Formula; Symmetry; Functional; Result
Ti2Pd2Pt; Cmcm, no. 63; r2SCAN; "mean Bader charge (Ti) 1.56 e; mean Bader charge (Pd) -0.79 e; mean Bader charge (Pt) -1.54 e"
Ni7UO2(BO4)2(BO3)2; Pnnm, no. 58; r2SCAN+U shifted to the HSE06 gap; "refractive index at 589 nm (along a) 2.10; refractive index at 589 nm (along b) 2.11; refractive index at 589 nm (along c) 2.15"
Y2CuZn4Al3; P-4m2, no. 115; r2SCAN; "wavelength (dip in reflectance) 480 nm; reflectance (dip in reflectance) 48 %"
AgPS3; C2/m, no. 12; r2SCAN; "elastic constant (C44) 12.0 GPa; elastic constant (C55) 9.2 GPa; elastic constant (C66) 5.8 GPa; elastic constant (C15) 10.7 GPa; elastic constant (C25) 0.3 GPa; elastic constant (C35) 1.7 GPa"
TlTaSBr4; C2, no. 5; r2SCAN+rVV10 shifted to the HSE06 gap; "refractive index at long wavelengths 2.32; electronic permittivity 5.40; refractive index at 589 nm 2.49; birefringence at long wavelengths 0.192; birefringence at 589 nm 0.237; Abbe number 9.8"
BaAg3Sn; Imma, no. 74; r2SCAN; "colour CIELAB (L*) 80; colour CIELAB (a*) 3; colour CIELAB (b*) 4; colour CIELAB (C*) 5"
Zn2VO4; Imma, no. 74; r2SCAN+U; "electron density of states mass 9.8 m_e; effective density of conduction states at 300 K 7.7e+20 per cm³; distance to the next conduction band of its spin 0.00 eV; hole mass 5.5 m_e; hole density of states mass 11 m_e; effective density of valence states at 300 K 8.8e+20 per cm³"
CuZnSe2; Pmn2_1, no. 31; r2SCAN; "reflectance (450 nm) 10 %; reflectance (550 nm) 4 %; reflectance (633 nm) 25 %; reflectance (650 nm) 32 %"
ZnMnGa4S8; C2, no. 5; r2SCAN; "electrons per atom (filled shells, Ga 4p) 1.7; electrons per atom (filled shells, S 3p) 4.7; band centre from the valence band top (filled shells, S 3p) -2.53 eV"
Ti5B6; Cmmm; r2SCAN; "interband ε2 (3 eV) 16; interband ε2 (5 eV) 8.6"
Ca7Ge3N2; Cmmm; r2SCAN; "mean Bader basin volume (Ca) 14.6 Å³; mean Bader basin volume (Ge) 41.8 Å³; mean Bader basin volume (N) 19.4 Å³"
Zr5In3S; P63/mcm; r2SCAN; bulk modulus 112 GPa
MgZrAl2; P4/mmm, no. 123; r2SCAN; "nearest neighbours (Mg–Al) 2.94 Å; nearest neighbours (Zr–Al) 2.94 Å"
Rb2PbCl2F4; I4/mmm, no. 139; r2SCAN+rVV10; "nearest neighbours (Pb–F) 2.08 Å; nearest neighbours (Pb–Cl) 2.50 Å; nearest neighbours (Rb–F) 2.74 Å"
WTeSe; P-6m2, no. 187; r2SCAN + SOC; "valence spin splitting 420 meV; conduction spin splitting 24 meV"
LiVH4P4O14; P-1; r2SCAN+U+rVV10 shifted to the HSE06 gap; "refractive index at long wavelengths 1.61; electronic permittivity 2.58; refractive index at 589 nm 1.62; birefringence at long wavelengths 0.065; birefringence at 589 nm 0.070; Abbe number 65"
Sr2IrN; P4/mmm, no. 123; r2SCAN+rVV10; "quadrupole coupling size (N) 1.95 MHz; highest NQR line (N) 1.46 MHz"
C7H5IO; P2_12_12_1, no. 19; r2SCAN+rVV10; formation energy -0.1 eV per atom
SrCu3Rh4O12; Im-3; r2SCAN+U; "permittivity at 633 nm (ε1) 11; permittivity at 633 nm (ε2) 6.5"
Ta2RuRh; C2/m, no. 12; r2SCAN; mean interband ε2 from 800 to 2500 nm 48
RbSnH; P21/m; r2SCAN + SOC; r2SCAN gap with the coupling 0.76 eV
RbKTcF6; P-31c, no. 163; r2SCAN shifted to the HSE06 gap; "refractive index at long wavelengths 1.49; electronic permittivity 2.21; refractive index at 589 nm 1.50; birefringence at long wavelengths 0.016; birefringence at 589 nm 0.017; Abbe number 62"
C2H5Cl3O; Pca2_1, no. 29; r2SCAN+rVV10; "electrons per atom (filled shells, C 2p) 2.6; band centre from the valence band top (filled shells, C 2p) -4.87 eV; electrons per atom (filled shells, H 1s) 0.7; band centre from the valence band top (filled shells, H 1s) -5.42 eV; electrons per atom (filled shells, O 2p) 4.9; band centre from the valence band top (filled shells, O 2p) -3.02 eV"
Ni5Rh4Cu; C2/m, no. 12; r2SCAN + SOC; "magnetic anisotropy constant 1.89 MJ/m³; magnetic anisotropy energy 0.16 meV per magnetic atom; magnetic anisotropy field 6.4 T; magnetic hardness parameter 2.09; bound on the energy product 108 kJ/m³; spin magnetisation 0.74 T"